Simulation summary

Crystal  Space group  Case  Functional  Remark  Result  measured
LaZrScSi  Amm2  1 + 1 superlattice  PET-MAD-S 1.6 (machine-learned potential)  -  mean atomic volume 24.8 Å³ per atom  -
BaFeCoP2  I-4m2  -  SOGGA  -  mean atomic volume 16.9 Å³ per atom  -
BaCaSeTe  P2₁/m  -  DFT-HSE06  -  computed energy band gap 2.28 eV  -
3C-SiC  F-43m  -  DFT-r2SCAN  -  computed energy band gap 1.71 eV  band gap 2.23 eV (3C, 300 K)
Pt2InGaSi2  P21/m  2 + 2 superlattice  DFT-r2SCAN  -  calculated density 9.881 g/cm^3; average nearest-neighbor distance 2.507 angstrom; cell parameter a 6.016 angstrom; cell parameter along the b axis 4.205 angstrom; cell length c 8.383 angstrom; ∠(a, c) of the conventional cell 90.19 deg  -
TaTiSi₂  P2₁/m  4 + 4 superlattice  DFT (LDA)  -  N(E) within ~0.4 eV of EF 0.514 states/eV per atom  -
YLu  P-6m2  1 + 1 superlattice  DFT-PBEsol  -  N(E) within ~0.4 eV of EF 1.567 states/eV per atom  -
CeAuGe  P6₃mc  -  r²SCAN+SOC  -  computed energy band gap 0.00 eV  -
Cs₂MnCdBr₆  P-6m2  2 + 2 superlattice  DFT-r2SCAN  not the ground state  mean atomic volume 34.3 Å³ per atom  -
Cs₅KSbAs  P-6m2  1 + 1 superlattice  DFT-r2SCAN  -  mean atomic volume 50.9 Å³ per atom  -
NbMoAs₄  P2/c  2 + 2 superlattice  MACE-MPA-0 (machine-learned potential)  -  enthalpy of formation -0.39 eV atom⁻¹  -
Zr₄MnFeZn₂  P4/mmm  1 + 1 superlattice  LAK  -  N(E) within ~0.4 eV of EF 0.506 states/eV per atom  -
CeZrS₄  P4/nmm  2 + 2 superlattice  DFT-HSE06  -  photon energy at which the absorption coefficient reaches 10 μm⁻¹ 2.107 eV; reflectance R at λ = 589 nm 41.34 %; refractive index at a wavelength of 589 nm 4.554; extinction coefficient κ (λ = 589 nm) 0.456; refractive index at a wavelength of 193 nm 1.949; extinction coefficient κ (λ = 193 nm) 1.857  -
MnPd₄Cu₃  P4/mmm  -  PET-OMat-S (machine-learned potential)  -  stiffness matrix element C44 91.47 GPa; Poisson's ratio (Hill) 0.368; vL (polycrystal) 4.455 km s⁻¹; speed of sound (shear waves, polycrystal) 2.033 km s⁻¹; Debye temperature ΘD from the average sound velocity 283.5 K  -
Pt₂Pd₂Fe₃Co₃  Pmn2₁  2 + 2 superlattice  DFT-HSE06  -  computed energy band gap 0.00 eV  -
dichromium boride  I4/mcm  -  DFT (LDA)  doubtful: it includes the strain energy of another functional's geometry  enthalpy of formation -0.38 eV atom⁻¹  -
LiNbRuPb  F-43m  -  SevenNet-0+D3(BJ) (machine-learned potential)  -  mean atomic volume 16.1 Å³ per atom  -
Ti₄V  I4/m  -  DFT-r2SCAN  -  calculated density 4.877 g/cm^3; average nearest-neighbor distance 2.648 angstrom; cell parameter a 7.188 angstrom; cell length c 3.194 angstrom; average distance from V to its 8 nearest neighbors 2.648 angstrom  -
Li₄AgAuSb₂  P-4m2  2 + 2 superlattice  DFT-r2SCAN  -  computed energy band gap 0.00 eV  -
TaVIr₂  P4/mmm  1 + 1 superlattice  DFT-r2SCAN  -  calculated density 17.32 g/cm^3; average nearest-neighbor distance 2.668 angstrom; cell parameter a 2.828 angstrom; cell length c 7.390 angstrom; average distance from V to its 12 nearest neighbors 2.686 angstrom; average distance from Ta to its 12 nearest neighbors 2.832 angstrom  -
Na₂SrS₂  P-3m1  -  rSCAN  -  computed energy band gap 3.49 eV  -
Ag₃Au₃Sn₂  Pmm2  1 + 1 superlattice  WC  -  N(E) within ~0.4 eV of EF 0.285 states/eV per atom  -
HfNiAuSi2  I-4m2  -  RPA@r²SCAN  -  enthalpy of formation -0.33 eV atom⁻¹  -
Ga2TeS  P63mc  -  HSE06+D3  -  mean atomic volume 26.4 Å³ per atom  -
Sr₂H₂O₂ClBr  P3m1  -  DFT-PBEsol  -  enthalpy of formation -2.16 eV atom⁻¹  -
HgInGaS₄  P2  2 + 2 superlattice  DFT-PBEsol  -  average distance from In to its 4 nearest neighbors 2.470 angstrom; average distance from Ga to its 4 nearest neighbors 2.293 angstrom  -
ZrMoSe₄  Cm  -  r²SCAN+D3(BJ)  -  N(E) within ~0.4 eV of EF 0.526 states/eV per atom  -
SrPt₃C  P4mm  -  DFT-HSE06  -  mean atomic volume 16.2 Å³ per atom  -
CrHfTaC3  Imm2  -  SevenNet-0 (machine-learned potential)  -  enthalpy of formation -0.45 eV atom⁻¹  -
IrRh2Al3  P4/mmm  -  DFT-PBEsol  -  mean atomic volume 13.2 Å³ per atom  -
Cd2HfAlPd4  P4/nmm  2 + 2 superlattice  MS-B86bl  doubtful: it includes the strain energy of another functional's geometry  enthalpy of formation -0.62 eV atom⁻¹  -
Cd₄MgHgSe₄Te₂  Pmn2₁  2 + 2 superlattice  DFT-HSE06  -  electron effective mass 0.10 m_e  -